Computed values

compound  symmetry  case  method  remark  result
hexagonal titanium cobalt germanide (TiCoGe)  P6<sub>3</sub>mc, no. 186  (10-10) slab, t<sub>film</sub> = 6.9 Å  r2SCAN meta-GGA  -  average DOS within approximately ±0.2 eV of the Fermi level 1.050 states/eV per atom
tetragonal Ni-Ag-Al compound NiAgAl<sub>2</sub>  P4/mmm, no. 123  -  DFT (PBEsol)  -  average DOS within approximately ±0.2 eV of the Fermi level 0.239 states/eV per atom; average v<sub>F</sub> 9.463 10⁵ m/s; G<sub>H</sub> 52.06 GPa; Hill Young's modulus E<sub>H</sub> 138.3 GPa; elastic stiffness coefficient c<sub>11</sub> 200.7 GPa; elastic stiffness coefficient c<sub>12</sub> 102.3 GPa
ZrTiAg  I4mm  (100) surface, 9.3 Å film  r2SCAN meta-GGA  -  average DOS within approximately ±0.2 eV of the Fermi level 1.060 states/eV per atom
Hf5N4  I4/m  (100) surface, 14.2 Å film  HSE12  -  average DOS within approximately ±0.2 eV of the Fermi level 0.322 states/eV per atom
orthorhombic titanium platinum germanide (TiPtGe<sub>2</sub>)  Pmc2<sub>1</sub>, no. 26  (010) slab, t<sub>film</sub> = 12.9 Å  r2SCAN+rVV10  -  average DOS within approximately ±0.2 eV of the Fermi level 0.573 states/eV per atom
CaLaZnIn  -  (110) film, about 8 Å thick  DFT (PBEsol)  -  average DOS within approximately ±0.2 eV of the Fermi level 0.631 states/eV per atom
monoclinic Ni-Al compound Ni<sub>2</sub>Al<sub>5</sub> (001) surface  C2/c, no. 15  t<sub>film</sub> = 13.2 Å  HSE06 hybrid DFT  -  average DOS within approximately ±0.2 eV of the Fermi level 0.315 states/eV per atom
La-Ag-Zn compound LaAg<sub>2</sub>Zn<sub>2</sub>  -  slab model of the (100) surface, film thickness ~8 Å, plane indexed on the ordered lattice, Cu replacing the outermost Ag atoms  SOGGA  doubtful  average DOS within approximately ±0.2 eV of the Fermi level 0.605 states/eV per atom
Ag8Zn2Ga  -  (001) film, about 12 Å thick (on the ordered crystal's own axes)  DFT (PBEsol)  -  average DOS within approximately ±0.2 eV of the Fermi level 0.358 states/eV per atom
tetragonal HfZr<sub>4</sub>C<sub>4</sub>N (110) surface  I4/mmm, no. 139  t<sub>film</sub> = 4.6 Å  r2SCAN meta-GGA  -  average DOS within approximately ±0.2 eV of the Fermi level 0.262 states/eV per atom
Ca-Y-Pt compound CaY<sub>4</sub>Pt<sub>5</sub>  -  slab model of the (101) surface, parent-cubic {510} orientation, thickness of about 10 Å, with replacement of the outermost platinum by gold  HSE06 hybrid DFT  -  average DOS within approximately ±0.2 eV of the Fermi level 0.461 states/eV per atom
tetragonal thorium gold silicide (ThAu<sub>2</sub>Si<sub>2</sub>)  I4/mmm, no. 139  -  HSE06 hybrid DFT  -  average DOS within approximately ±0.2 eV of the Fermi level 0.244 states/eV per atom
cubic Ta-Ru-Co-Zn compound TaRuCoZn (110) surface  F-43m, no. 216  t<sub>film</sub> = 4.2 Å  BLYP  doubtful  average DOS within approximately ±0.2 eV of the Fermi level 0.947 states/eV per atom
NiZnAl4  I41/amd  (110) surface, 10.2 Å film  HSE06 hybrid DFT  -  average DOS within approximately ±0.2 eV of the Fermi level 0.329 states/eV per atom
hexagonal Zr-Zn-Ga-Al compound Zr<sub>2</sub>Zn<sub>2</sub>GaAl (11-20) surface  P-6m2, no. 187  t<sub>film</sub> = 4.3 Å  r2SCAN meta-GGA  -  average DOS within approximately ±0.2 eV of the Fermi level 0.902 states/eV per atom
tetragonal Ag-Al compound AgAl (100) surface  P4/nmm, no. 129  t<sub>film</sub> = 5.7 Å  r2SCAN meta-GGA  -  average DOS within approximately ±0.2 eV of the Fermi level 0.363 states/eV per atom
Co4Ga3Al  P4/mmm  (110) surface, 10.0 Å film  HSE06 hybrid DFT  -  average DOS within approximately ±0.2 eV of the Fermi level 0.366 states/eV per atom
L12 TiAl3  Pm-3m  (111) surface, 11.4 Å film  DFT-LDA  -  average DOS within approximately ±0.2 eV of the Fermi level 0.398 states/eV per atom
Ta-Pd compound Ta<sub>8</sub>Pd  -  slab model of the (100) surface, thickness ≈ 10 Å  HSE06 hybrid DFT  -  average DOS within approximately ±0.2 eV of the Fermi level 0.713 states/eV per atom
TmSb  Fm-3m  -  TM  -  average DOS within approximately ±0.2 eV of the Fermi level 3.426 states/eV per atom; average v<sub>F</sub> 1.060 10⁵ m/s; spin polarization near E<sub>F</sub> -85.01 %; maximum spin magnetic moment on a single atom 1.547 μ_B
trigonal Ca-Sc-Pt-Ga compound CaScPt<sub>2</sub>Ga<sub>2</sub> (11-20) surface  P-3m1, no. 164  t<sub>film</sub> = 6.6 Å  r2SCAN meta-GGA  -  average DOS within approximately ±0.2 eV of the Fermi level 0.906 states/eV per atom
orthorhombic Au-Ag-In compound AuAg<sub>4</sub>In (100) surface  Cmmm, no. 65  t<sub>film</sub> = 4.1 Å  HSE06 hybrid DFT  doubtful  average DOS within approximately ±0.2 eV of the Fermi level 0.365 states/eV per atom
trigonal Sc-Au-Ag-Ga compound ScAu<sub>2</sub>AgGa<sub>2</sub> (11-20) surface  P-3m1, no. 164  t<sub>film</sub> = 6.7 Å  HSE06 hybrid DFT  -  average DOS within approximately ±0.2 eV of the Fermi level 0.432 states/eV per atom
orthorhombic Ca-Y-Pt compound CaYPt<sub>2</sub> (010) surface  Amm2, no. 38  t<sub>film</sub> = 9.6 Å  N12  -  average DOS within approximately ±0.2 eV of the Fermi level 0.580 states/eV per atom